First-principles data

## O vacancy with added H near the amorphous HfO₂/amorphous InGaZn₄O₇ interface, depth in a-InGaZn₄O₇ = 0.6 Å, relative to interface 1
r2SCAN meta-GGA results
remark: one site in one model; a metastable level in HSE06; the glass itself may hold the carrier; the passivant doesn't stay bonded at the defect; includes a wider rearrangement of the stack; its depth differs with its charge; the same calculation in HSE06 missed its lab check
(+2/+1) charge transition level above the a-InGaZn₄O₇ VBM: 0.62 eV

## oxygen vacancy near the a-Al₂O₃/a-InGaZn₄O₇ interface, layer: amorphous InGaZn₄O₇, distance from interface 2: 1.4 Å, bonded atoms: 2 In + 2 Zn
HSE06 hybrid DFT results
remark: one site in one model; one charge is only metastable; the glass itself may hold the carrier; not converged with the cell's size; a lower structure may be missing; this method missed its lab check
(+2/+1) charge transition level above the a-InGaZn₄O₇ VBM: 2.65 eV
conduction band minimum of amorphous InGaZn₄O₇ minus the (+2/+1) charge transition level: -0.17 eV
(+2/+1) charge transition level above the a-Al₂O₃ VBM: 2.79 eV
conduction band minimum of amorphous Al₂O₃ minus the (+2/+1) charge transition level: 2.65 eV